Computed values

CaZnTeS (space group R3m); r2SCAN; formation energy -1.3 eV per atom
Y3Th (space group P63/mmc); r2SCAN; formation energy 0.1 eV per atom
VPtAl (space group P63/mmc); r2SCAN; formation energy -0.8 eV per atom
Lu2GeTe (space group R-3m); r2SCAN; formation energy -1.3 eV per atom
GeCl (space group R-3m); HSE06; formation energy -0.6 eV per atom
Al$_{8}$BiP$_{7}$ (space group F$\bar{4}$3m); r2SCAN; formation energy -0.6 eV per atom
La$_{2}$GeSi$_{2}$ (space group Cmcm); r2SCAN; formation energy -0.8 eV per atom
BaCaAg (space group P2$_{1}$/c); r2SCAN; formation energy -0.2 eV per atom
CoCrO4 (space group Cmcm); r2SCAN; formation energy -1.6 eV per atom
antiperovskite La$_{3}$InO (space group Pm$\bar{3}$m); r2SCAN; formation energy -1.6 eV per atom
Zn$_{2}$PbSiAs$_{4}$ (space group I$\bar{4}$); r2SCAN; formation energy -0.2 eV per atom
Sc$_{4}$Bi$_{3}$Te (space group Cmmm); r2SCAN; formation energy -1.0 eV per atom
BaMg11Au (space group C2/m); r2SCAN; formation energy -0.2 eV per atom
InHf$_{3}$N$_{2}$ (space group P$\bar{6}$m2); r2SCAN; formation energy -1.4 eV per atom
antiperovskite Ca3SnO (space group Pm-3m); r2SCAN; formation energy -1.8 eV per atom
Sc$_{2}$AsS (space group R$\bar{3}$m); r2SCAN; formation energy -1.9 eV per atom